Calculated properties

r2SCAN run on β-Si3N4 (P63/m), P on N's site, charge 0, on the N site with 3 Si at 1.73 to 1.74 Å (remark: such values missed their lab check) finished: nitrogen 1s initial-state chemical shift in binding energy, referenced to the perfect lattice and averaged over the 2 atoms in the lower-valued of 2 distinct sets lying 2.8 Å from the centre of the defect = -0.21 eV, average initial-state N 1s core-level shift (CLS, binding-energy scale) from pristine bulk for 2 atoms in the shell 2.8 Å from the defect center, higher in value of the shell's 2 environments = -0.05 eV, average change in nitrogen 1s binding energy from its perfect-crystal value for 2 atoms 3.1 Å from the defect center (initial-state approximation) = 0.06 eV, initial-state N 1s core-level binding energy shift relative to the pristine crystal for an atom 3.3 Å from the defect center = 0.10 eV, average change in nitrogen 1s binding energy from its perfect-crystal value for 2 atoms 3.4 Å from the defect center (initial-state approximation) = 0.13 eV, initial-state N 1s core-level binding energy shift relative to the pristine crystal for an atom 4.8 Å from the defect center = 0.27 eV
r2SCAN run on AlN, (O_N + V_N) complex, charge -2 (remark: such values missed their lab check) finished: average change in nitrogen 1s binding energy from its perfect-crystal value for 2 atoms 2.8 Å from the defect center (initial-state approximation) = -1.22 eV, initial-state N 1s core-level binding energy shift relative to the pristine crystal for an atom 3.6 Å from the defect center = -0.94 eV, average change in nitrogen 1s binding energy from its perfect-crystal value for 2 atoms 3.7 Å from the defect center (initial-state approximation) = -1.27 eV, average change in nitrogen 1s binding energy from its perfect-crystal value for 2 atoms 4.0 Å from the defect center (initial-state approximation) = -0.58 eV, average change in nitrogen 1s binding energy from its perfect-crystal value for 2 atoms 4.1 Å from the defect center (initial-state approximation) = -0.68 eV, average change in nitrogen 1s binding energy from its perfect-crystal value for 2 atoms 4.3 Å from the defect center (initial-state approximation) = -0.69 eV
r2SCAN run on c-BN, (C_N + V_B) complex, charge -2 (remark: such values missed their lab check) finished: average change in nitrogen 1s binding energy from its perfect-crystal value for 3 atoms 2.1 Å from the defect center (initial-state approximation) = -3.34 eV, average change in nitrogen 1s binding energy from its perfect-crystal value for 3 atoms 3.2 Å from the defect center (initial-state approximation) = -0.78 eV
r2SCAN run on GaN, F_N, charge 0 (remark: such values missed their lab check) finished: initial-state N 1s core-level binding energy shift relative to the pristine crystal for an atom 4.1 Å from the defect center = -0.27 eV, initial-state N 1s core-level binding energy shift relative to the pristine crystal for an atom 4.2 Å from the defect center = -0.29 eV
r2SCAN run on Si₂N₂O (#36), (Hᵢ + Hᵢ) complex, charge 0 (remark: such values missed their lab check) finished: average change in nitrogen 1s binding energy from its perfect-crystal value for 2 atoms 3.0 Å from the defect center (initial-state approximation) = 0.04 eV, initial-state Si 2p core-level binding energy shift relative to the pristine crystal for an atom 3.1 Å from the defect center = 0.00 eV, average change in silicon 2p binding energy from its perfect-crystal value for 2 atoms 3.2 Å from the defect center (initial-state approximation) = 0.00 eV, average change in nitrogen 1s binding energy from its perfect-crystal value for 2 atoms 4.6 Å from the defect center (initial-state approximation) = -0.10 eV, initial-state N 1s core-level binding energy shift relative to the pristine crystal for an atom 4.7 Å from the defect center = -0.04 eV